Q: What does r2SCAN+rVV10//rev-vdW-DF2 give for the elementary step CH3OH* → CH3O* + H* on F-covered Mo(321) with 10.8 preadsorbed F atoms per nm² (surface cell area 1.11 nm²) (remark: the same calculation in rev-vdW-DF2 missed its lab check on clean surfaces' barriers; any barrier to entering the layer is left out)?
A: The energy of the transition state relative to the gas-phase reactant is -0.15 eV.

Q: What does r2SCAN+rVV10//rev-vdW-DF2 give for the reaction Ir(CH2CHCHCH2)(Cp)* → Ir(cyclo[CCHCHCHCH])(CH2CHCHCH2)* + H* on Ir(111) precovered with 7.4 O per nm² (1.61 nm² cell) (remark: the same calculation in rev-vdW-DF2 missed its lab check on clean surfaces' barriers; any barrier to entering the layer is left out)?
A: The energy of the transition state relative to the gas-phase reactant is -1.00 eV.

Q: What does RPBE//rev-vdW-DF2 give for the reaction Rh(acac)(cod)* → Rh(cyclo[CH2CH2CHCHCH2CHCHCH])(acac)* + H* on Rh(111) precovered with 5.7 CO per nm² (1.57 nm² cell, acac: acetylacetonate, cod: 1,5-cyclooctadiene) (remark: any barrier to entering the layer is left out)?
A: The energy of the transition state relative to the gas-phase reactant is 2.34 eV.

Q: What does optB88-vdW//rev-vdW-DF2 give for the α-hydrogen elimination Ru(C2H5)Cp(CO)2* → Ru(CH3CH)Cp(CO)2* + H* over Ru(10-15) precovered with 4.1 C2H5 per nm² (surface cell area 1.69 nm²) (remark: the same calculation in rev-vdW-DF2 missed its lab check on clean surfaces' barriers; any barrier to entering the layer is left out)?
A: The energy of the transition state relative to the gas-phase reactant is -1.82 eV.

Q: What does r2SCAN+rVV10//rev-vdW-DF2 give for the reaction SiH3Cl* → SiH2Cl* + H* on Ni/Si-terminated NiSi(111) precovered with 7.8 Ni per nm² (1.16 nm² cell) (remark: the same calculation in rev-vdW-DF2 missed its lab check on clean surfaces' barriers; the saddle is mainly another motion than the bond's breaking)?
A: The energy of the transition state relative to the gas-phase reactant is -1.91 eV.

Task: estimate the r2SCAN+rVV10//rev-vdW-DF2 result for the reaction SiH2I2* → SiHI2* + H* on Co/Si-terminated CoSi(100) precovered with 0.6 iPr-dad per nm² (1.56 nm² cell, iPr-dad: 1,4-diisopropyl-1,4-diazabutadiene) (remark: the same calculation in rev-vdW-DF2 missed its lab check on clean surfaces' barriers; the slab's lower magnetic state isn't used).
Answer: energy of the transition state relative to the gas-phase reactant -2.58 eV